DFT results

According to GGA-PBE, ordered ZnS0.5Se0.5 in #156 has a volume of 21.9 Å³/atom.